* m-HfO2(-111) surface, modified from bare by replacing O with 2 Br (3.1 nm⁻²), recoil ejection of HfBr from the surface, kick along the outward surface normal applied to HfBr as a unit, bridging ligands included, 4 Hf-O, 1 Hf-Br and 1 Br-Hf surface bonds, Hf 2.50 Å beneath the topmost atom, 1.31 nm² supercell, T = 0 K: r2SCAN molecular dynamics (remark: not checked against measurements) estimated kinetic energy of outward center-of-mass motion of escaped HfBrO2 for a recoil of 27.44 eV 2.63 eV